{"formula": "(100) BaAuZn2Si surface", "sg": "I4mm, tetragonal", "case": "8.8 Å thick", "xc": "r2SCAN meta-GGA", "vacuum work function [eV]": 3.5}
{"formula": "MgPb4S2Se3", "sg": "Cm, monoclinic", "case": "In_{Pb} defect (site 4 of 4), sublattice concentration 1/12", "xc": "HSE06 hybrid DFT", "substitution energy [eV]": 0.7}
{"formula": "Ca2Pt3AlSi4", "sg": "C222, orthorhombic", "case": "Ir_{Pt} defect (4-fold site), sublattice concentration 1/9", "xc": "GGA-PBEsol", "lattice parameter along the a axis [Å]": 5.756, "b-axis length [Å]": 5.779, "c [Å]": 10.33, "average of the 4 shortest interatomic distances from the doping site [Å]": 2.467, "ΔV_atom/V_atom [%]": -0.377}
{"formula": "PdPt2Si2", "sg": "P4/mbm, tetragonal", "xc": "r2SCAN meta-GGA", "calculated bandgap [eV]": 0.0}
{"formula": "Mg3Rh2Cu", "sg": "P4/mmm, tetragonal", "xc": "GGA-PBEsol", "DOS within ~0.2 eV of E_F [states/eV per atom]": 0.336, "isotropic shear modulus μ (Hill approximation) [GPa]": 52.49, "VRH Young's modulus [GPa]": 135.5, "C11 [GPa]": 146.9, "C12 [GPa]": 96.83, "C13 [GPa]": 78.45}
{"formula": "TiS5", "sg": "Cmcm, orthorhombic", "case": "2D sheet, 3L", "xc": "r2SCAN meta-GGA", "remark": "doubtful", "vacuum work function [eV]": 5.2}
{"formula": "MgSc2B6", "case": "(10-10) film, about 14 Å thick ({11-20} on the underlying hexagonal axes), with Zr for the outermost Sc", "xc": "HSE06 hybrid DFT", "vacuum work function [eV]": 3.8}
{"formula": "CuAl5", "sg": "P-6m2, hexagonal", "xc": "r2SCAN meta-GGA", "lattice parameter along the a axis [Å]": 2.810, "c [Å]": 13.23}
{"formula": "Zr3Pt5", "sg": "P4/mmm", "case": "Hf substituting for Zr (14-fold site), 1 in 12", "xc": "GGA-PBEsol", "substitution energy [eV]": -0.1}
{"formula": "(010) ordered Mg0.25Zn0.75O surface", "sg": "P2_1/m, monoclinic", "case": "7.5 Å thick", "xc": "HSE06 hybrid DFT", "remark": "doubtful: it includes the strain energy of another functional's geometry", "E_surf [J/m²]": 1.8}
{"formula": "(110) Sc2PdCu2 surface", "sg": "I4/mmm, tetragonal", "case": "11.6 Å thick", "xc": "r2SCAN meta-GGA", "DOS within ~0.2 eV of E_F [states/eV per atom]": 0.574}
{"formula": "Zr3Zn3N", "sg": "Fd-3m", "case": "Al substituting for Zn (12-fold site), 1 in 12", "xc": "r2SCAN meta-GGA", "lattice parameter along the a axis [Å]": 12.10, "average of the 12 shortest interatomic distances from the doping site [Å]": 2.851, "ΔV_atom/V_atom [%]": 0.381}